Computed values

With PET-OMat-S (machine-learned potential), we obtain for Hf5SiN8 (space group I-4) a min. optical phonon freq. at Γ (imag. as negative) of 14.71 cm-1.

With GFN1-xTB (tight binding), we obtain for zinc-blende indium arsenide (+2.25% biaxial strain in (110), no Poisson relaxation) a min. optical phonon freq. at Γ (imag. as negative) of 208.7 cm-1.

With vdW-DF-cx, we obtain for MgCuO2 (space group P-6m2, #187) a min. optical phonon freq. at Γ (imag. as negative) of 214.4 cm-1.

With Stillinger-Weber (force field), we obtain for ZnHgS2 (space group P-4m2) (+0.75% uniaxial strain along [100]) a min. optical phonon freq. at Γ (imag. as negative) of 92.85 cm-1.

Calculations on ordered In0.25Ga0.5Al0.25P (space group Amm2, #38) ((100) in-plane biaxial strain of -1%) with DFT (PBEsol) yield a min. optical phonon freq. at Γ (imag. as negative) of 59.26 cm-1, a mean electronic dielectric constant ε∞ of 10.16 and a static refractive index n(0) averaged over directions of 3.188.

With MACE-MPA-0 (machine-learned potential), we obtain for KLa2TaO6 (space group P4mm) a min. optical phonon freq. at Γ (imag. as negative) of -111.8 cm-1.

With DFT (PBEsol), we obtain for Ca2SnZrO6 (space group Fm-3m, #225) (at 15 GPa) a min. optical phonon freq. at Γ (imag. as negative) of -269.9 cm-1.

Calculations on ordered Si0.5Sn0.5 (space group Pmma, #51) ((001) in-plane biaxial strain of +0.75%) with DFT (PBE) yield a min. optical phonon freq. at Γ (imag. as negative) of 58.33 cm-1.

Calculations on YAlO3 (space group R-3c) with PET-OMat-S (machine-learned potential) yield a min. optical phonon freq. at Γ (imag. as negative) of 35.82 cm-1.

With PET-MAD-S 1.6 (machine-learned potential), we obtain for tetragonal barium titanate (lattice fixed to that of PbTiO3) a min. optical phonon freq. at Γ (imag. as negative) of 159.9 cm-1.

Calculations on CaCdPF (space group P4/nmm) with DFT (PBE) yield a min. optical phonon freq. at Γ (imag. as negative) of 50.25 cm-1.

Calculations on LaYLu2O6 (space group Pm) with SevenNet-l3i5 (machine-learned potential) yield a min. optical phonon freq. at Γ (imag. as negative) of 72.17 cm-1.